First-principles data

Calculations on TiTeSe (space group P2/m) with r²SCAN+rVV10 yield a plasma energy of 1.70 eV, a Fermi-surface rms average of v$_F$ of 3.05 ×10⁵ m/s, a λ × ρ$_0$ of 56.3 ×10⁻¹⁶ Ω m², a smallest intraband plasma frequency of 0.85 eV, an ω$_p$,max of 2.06 eV and a resistivity × MFP along the best axis of 39.6 ×10⁻¹⁶ Ω m². With r2SCAN meta-GGA, we obtain for monoclinic Ba$_8$In$_8$O$_{19}$ (space group Cm, #8) a Pugh's ductility index (B/G) of 2.31, a speed of longitudinal sound waves of 4.89 km/s, a shear sound velocity of 2.56 km/s, a mean sound speed of 2.87 km/s, a Debye temperature of 329 K and a glass limit of κ$_{lat}$ of 0.83 W/(m·K). Calculations on L21 Ni$_2$MnSi with r2SCAN meta-GGA yield a Ni 3d PDOS per atom integrated over occupied states of 8.9, an occupied Ni 3d band center relative to the Fermi level of -2.54 eV, a Mn 3d PDOS per atom integrated over occupied states of 5.7, an occupied Mn 3d band center relative to the Fermi level of -3.14 eV, a Si 3p PDOS per atom integrated over occupied states of 3.3 and an occupied Si 3p band center relative to the Fermi level of -4.90 eV. Calculations on tetragonal AgInGeTe$_4$ (space group I-4, #82) with r²SCAN+rVV10 yield an Ag 4d PDOS per atom integrated over occupied states of 9.9, a band center ε_4d − E$_{VBM}$ of occupied Ag states of -3.81 eV, an In 5s PDOS per atom integrated over occupied states of 1.1, a band center ε_5s − E$_{VBM}$ of occupied In states of -6.04 eV, an In 5p PDOS per atom integrated over occupied states of 1.8 and a Ge 4s PDOS per atom integrated over occupied states of 1.4.